| Formula | System | Method | Remark | Quadrupole coupling C_Q of ⁷¹Ga [MHz] |
|---|---|---|---|---|
| amorphous oxide of Ga and Zn in the atomic ratio 5:1 | Ga atom (bonded to 4 O; to 5 O without the defect; 2.27 Å from the defect) at an O vacancy holding one H (charge +1; as H on metal; the missing O was bonded to 3 Ga; nearest metals Ga at 1.9 Å, Ga at 2.0 Å, Ga at 2.3 Å, Ga at 3.4 Å and Ga at 3.4 Å) | LAK on r²SCAN geometries | such values missed their lab check; a learned potential made the glass; the sign means little, as η is near 1 | -13.9 |